First-principles data

Q: What does r²SCAN give for Si substituting for Al at the Σ5 (310)[001] symmetric tilt grain boundary in CsCl-type RuAl (substituting on the most open Al site, one solute atom per 0.84 nm²) (remark: not checked against measurements)?
A: The segregation energy from a substitutional site in bulk RuAl (negative if bound) is 0.63 eV.